Simulation summary

K3CuTe2 (R-3c, #167), neutral vacant copper site | r2SCAN+rVV10 | change in total supercell magnetisation on introducing a vacancy 1 Bohr magnetons
Ca2La3Ge3 (P63/mcm, #193) | PBEsol | cell volume per atom 28.2 Å³ per atom
YCo (Pnma, #62) | r2SCAN | enthalpy of formation -0.09 eV/atom
La2Ni2Ir (Cmce, #64) | r2SCAN | mass per unit volume 9.87 g/cm3 | E_compound − E_competing phases 2 meV atom⁻¹ | cohesive energy (E_coh) 5.35 eV/atom | DOS(E_F) 0.50 per eV per atom
GdHf16Ta(CN2)9N18 (P3, #143) | r2SCAN (remark: the magnetic order is undecided) | largest atomic magnetic moment 6.84 Bohr magnetons | net magnetization 0.10 T | min(E_non-FM) − E_FM 0.0 meV per magnetic atom
Sc2HfO5 (C2/c) | r2SCAN | cell volume per atom 12.3 Å³ per atom
AgZn2AlTe4 (P-42m, #111) | G0W0 from r2SCAN (with r2SCAN's spin-orbit coupling added) | computed minimum direct band gap (G0W0+SOC) 1.71 eV | computed G0W0+SOC direct–fundamental gap difference 0.00 eV
MoGe2 (P6222, #180) | r2SCAN | E_compound − E_competing phases 66 meV atom⁻¹ | DOS(E_F) 0.17 per eV per atom
MgSe (Cmcm) | r2SCAN | computed energy gap 2.30 eV; vs measured: MgSe (zinc blende, F-43m): band gap = 4.05 eV (300 K)
Mg3HgSe4 (I-42m, #121), (110) surface | r2SCAN+rVV10 | surface energy γ 0.55 J/m^2
Cs2Li2CoO4 (P-1, #2) | r2SCAN+U | bulk modulus 41 GPa
Sr2Ta2O7 (Cmcm, #63) | r2SCAN | enthalpy of formation -3.33 eV/atom
Ca3Y2Ge5 (Cmcm, #63), (010) surface, another termination | r2SCAN | work function Φ 2.12 eV
Sc2GaAs (Cmcm, #63) | r2SCAN | bulk modulus 84 GPa
In2CrTe4 (P-3m1, #164) | r2SCAN+rVV10 | cell volume per atom 32.9 Å³ per atom
LaAlO3 (Imma), (130) surface | r2SCAN | surface energy γ 1.59 J/m^2
KAlP2 (P212121, #19) | the study of doping limits (r2SCAN, against HSE06's band edges) | p-type doping limit above the VBM 0.19 eV
Pr6OsBr10 (P-1, #2) | r2SCAN+rVV10, without spin-orbit coupling, averaged at 300 K, over all directions | mean hole effective mass m_h* 4.19 m₀
CdZn3TeSe3 (R3m, #160) | r2SCAN+rVV10 | enthalpy of formation -0.70 eV/atom
PrRu2B2 (Fddd), (110) surface | r2SCAN | surface energy γ 1.89 J/m^2
PdTe2 (Pa-3, #205) | r2SCAN | mass per unit volume 8.11 g/cm3 | E_compound − E_competing phases 43 meV atom⁻¹ | cohesive energy (E_coh) 3.17 eV/atom | DOS(E_F) 0.42 per eV per atom; vs measured: PdTe2 (Cd(OH)2 (C6) type, P-3m1): density = 8.33 g/cm³ (single crystal, pycnometry)
Cs2Mg2S3 (C2/m, #12) | HSE06 | computed minimum vertical gap between the valence and conduction bands 3.51 eV
Al4Ge9SiO26 (P-1, #2) | r2SCAN+rVV10 | magnetic moment per atom 0.00 μB per atom
Cu11Au7Si2 (P1, #1) | r2SCAN | bulk modulus 154 GPa